Mo3NiB3 [Cmcm] by DFT-LDA -> DOS within ~0.4 eV of E$_F$ 0.394 states/eV per atom
GeNi$_2$Pd$_2$Si [P4mm], gold substituting for nickel, on 1 of 8 sublattice sites by TASK -> DOS within ~0.4 eV of E$_F$ 0.277 states/eV per atom
Co$_4$Fe$_3$Ge$_2$ [P$\bar{3}$m1] by r²SCAN -> DOS within ~0.4 eV of E$_F$ 0.384 states/eV per atom, degree of spin polarisation around E$_F$ -19.32 %, maximum spin magnetic moment on a single atom 3.092 μ_B
K$_2$NbO$_6$Sn [Fm$\bar{3}$m], gallium substituting for tin, on 1 of 4 sublattice sites by HISS -> DOS within ~0.4 eV of E$_F$ 0.447 states/eV per atom